First-principles data

SevenNet-0+D3(BJ) (machine-learned potential) run on ordered Sr₀.₅Ca₀.₅AlSiO₄F (C2, no. 5) finished: volume = 11.2 Å³/atom
DFT (PBEsol) run on rhodium silicide (P2₁3, no. 198), at the lattice parameters of CoSi finished: density of states within about 0.2 eV of the Fermi level = 0.098 states/eV per atom